Simulation summary

Q: What does r2SCAN+rVV10 give for tetragonal-phase HfO2 (P42/nmc) with substitutional nitrogen on 3.12% of the anion sublattice and 1.56% of oxygen sites left empty as compensating vacancies (clamped to the polar phase's (001) plane at 0% biaxial strain, in its own lowest orientation, Hf32O61N2 cell) (remark: the tetragonal cell is distorted, and is tetragonal only on average)?
A: The mean Born effective charge of Hf is 5.17 e, the mean Born effective charge of O is -2.60 e and the mean Born effective charge of N is -3.23 e.